Compound; Case; Theory; Remark; Increase in resistance-area product over the clean boundary [fΩ m²]; Sharvin-corrected specific resistance [fΩ m²]; Average reflection probability R [%]; Landauer conductance per unit cross-sectional area [×10¹⁵ S/m²]
Co at the (11-21)[1-100] symmetric tilt grain boundary in hcp Ru; substituting for Ru, 1.19 solute atoms per nm²; PBEsol + Landauer transport; "the same calculation in r2SCAN missed its lab check on pure metals' clean boundaries; what a magnetic solute adds depends strongly on the functional; the functionals differ on the solute's moment; may not be converged"; 0.024; 0.422; 39.7; 0.9411